intermetallic TiAu4 [I4/m] by DFT (r2SCAN) (remark: doubtful: the average over energy may be far from the value at the Fermi level itself, and can even change the other way) => DOS within ~0.4 eV of EF 0.712 states/eV per atom
Hf5TiC6 (hafnium titanium carbide) [P-3m1], scandium-on-hafnium substitution (Sc_Hf) (site 3 of 3), site fraction 1/20 by DFT (PBEsol) => DOS within ~0.4 eV of EF 0.162 states/eV per atom
intermetallic Fe5Sn [P-3m1] by HISS => magnetic moment 2.36 Bohr magnetons per atom
Mg2Si (magnesium silicide) [Pnma], (001) slab, thickness t = 4.0 Å by optB86b-vdW (remark: doubtful: it includes the strain energy of another functional's geometry) => surface energy σ 0.83 J/m^2
intermetallic Pd2AgCu3 [P4/mmm] by r2SCAN+rVV10+SOC => DOS within ~0.2 eV of EF 0.232 states/eV per atom
YB2C [Pbam], N substituting for B (next to 1 B and 2 C), 1 in 16 by BEEF-vdW (remark: doubtful: it includes the strain energy of another functional's geometry) => energy of substitution 1.77 eV
intermetallic V2CrPd [Ama2] by DFT (r2SCAN) (remark: doubtful) => enthalpy of formation -0.07 eV atom⁻¹
V-phase Sc2AlSi2 by DFT (r2SCAN) => volume per atom 17.3 Å3/atom
CdHg2S2Se [Cmc2_1], (010) slab, thickness t = 10.9 Å by N12-SX => E_vac − E_CBM 4.40 eV
intermetallic Sc3Rh2Ag [P4/mmm] by PET-OMat-S (machine-learned potential) => B0 108 GPa
Pd3Cu [P63/mmc] by r2SCAN+SOC => volume per atom 14.2 Å3/atom
FrNa2Bi [Pmmn], (010) surface, 7.6 Å film by DFT (r2SCAN) (remark: doubtful) => nearest-neighbor distance averaged over all atoms 3.368 angstrom
intermetallic Ti4TaRu3Al2 [P4mm] by PET-MAD-S 1.6 (machine-learned potential) (remark: doubtful: it relaxed to a cell whose proportions differ from the given one's by over 8%) => VRH shear modulus G 63.89 GPa, VRH-averaged elastic modulus E 168.7 GPa, single-crystal elastic constant C11 236.1 GPa, single-crystal elastic constant C12 125.7 GPa, single-crystal elastic constant C13 125.8 GPa, single-crystal elastic constant C33 190.3 GPa
intermetallic Pd12AgSn3 [P4/mmm], lead-on-tin substitution (Pb_Sn) (site 1 of 2), site fraction 1/6 by hybrid DFT (HSE06) => DOS within ~0.4 eV of EF 0.441 states/eV per atom
CuGa4AlTe8 (copper gallium aluminum telluride) [P-42m], neutral tellurium self-interstitial (Te_i), 28-atom cell, chemical potentials of the pure elements by PET-OMAD-S+D3(BJ) (machine-learned potential) => defect formation enthalpy ΔHf 2.19 eV
intermetallic VRhNiZn [P4mm], (110) slab, thickness t = 7.7 Å by DFT (PBEsol) => DOS within ~0.2 eV of EF 0.870 states/eV per atom
intermetallic Ru2SnPb3 [Fmm2] by DFT (PBEsol) => DOS within ~0.4 eV of EF 0.816 states/eV per atom, VRH shear modulus G 51.49 GPa, VRH-averaged elastic modulus E 134.2 GPa, maximum zone-centre vibrational frequency of the computational cell 193.7 cm-1, excess enthalpy over a mechanical mixture of I4/mcm RuSn2 and I4/mcm RuPb2 11.95 meV per atom, Voigt-Reuss-Hill Poisson ratio ν_VRH 0.303
Ta3Nb3W2C4 [P3m1], Pb substituting for Ta (site 2 of 3), 1 in 12 by DFT (PBEsol) => DOS within ~0.4 eV of EF 0.382 states/eV per atom
Sr3PbTe4 (strontium lead telluride) [P4/mmm] by DFT (PBEsol) => conduction-band effective mass 0.16 mₑ
intermetallic CaZnIn5 [P4/mmm], hafnium-on-calcium substitution (Hf_Ca), site fraction 1/4 by DFT (r2SCAN) => a-axis lattice constant 4.747 angstrom, unit-cell parameter c 7.548 angstrom, doped-site bond distance d_avg, averaged over the 14 nearest neighbours 3.335 angstrom, ΔV_atom/V_atom -2.386 %
Nb3AsTe3 [P63/m], Sn substituting for As, 1 in 6 by DFT (PBEsol) => DOS within ~0.4 eV of EF 0.435 states/eV per atom
CsC2N2I3 [Pmmn], silicon-on-nitrogen substitution (Si_N), site fraction 1/8 by r2SCAN+D4 (remark: doubtful: the cell isn't fully relaxed) => computed widest gap in the density of states around EF 2.004 eV, computed electronic gap between occupied and empty levels 0.279 eV
intermetallic WMo10 [C2/m], (100) slab, thickness t = 14.3 Å by hybrid DFT (HSE06) => DOS within ~0.2 eV of EF 0.508 states/eV per atom
intermetallic FeCo5 [Cmmm] by DFT (r2SCAN) => volume per atom 11.0 Å3/atom